[SevenNet-l3i5 (machine-learned potential)] Rb2VBr5 in I4mm, -2.4% uniaxial strain along [001]: strain energy = 0.596 meV/atom, uniaxial stress (+ tensile, − compressive) = -0.209 GPa
[SevenNet-0 (machine-learned potential)] RuCo2GeSi2 in Amm2, +2% uniaxial strain along [001]: strain energy = 1.631 meV/atom, uniaxial stress (+ tensile, − compressive) = 2.213 GPa
[MACE-MPA-0 (machine-learned potential)] CrGa in Pm-3m, +1.6% uniaxial strain along [111]: strain energy = 1.983 meV/atom, uniaxial stress (+ tensile, − compressive) = 2.655 GPa
[PET-MAD-S 1.6 (machine-learned potential)] In2ZnSiO4 in C2/m, +4.5% biaxial strain in the (001) plane, other dimensions held: strain energy = 52.74 meV/atom, average in-plane stress (tensile positive) = 13.66 GPa
[PET-OMat-S (machine-learned potential)] Ti4Ni4GeSi3 in Pm, +1% uniaxial strain along [100]: strain energy = 0.722 meV/atom, uniaxial stress (+ tensile, − compressive) = 1.735 GPa
[r2SCAN meta-GGA] TaVAl6 in Cmmm, +2% biaxial strain in the (010) plane (remark: doubtful): strain energy = 12.57 meV/atom
[r2SCAN meta-GGA] Pd6AuCu in P4/mmm, +1.2% uniaxial strain along [001]: strain energy = 0.615 meV/atom, uniaxial stress (+ tensile, − compressive) = 1.115 GPa
[MACE-MPA-0 (machine-learned potential)] DyCuNiGe2 in I-4m2, -1.5% uniaxial strain along [100]: strain energy = 1.462 meV/atom, uniaxial stress (+ tensile, − compressive) = -1.869 GPa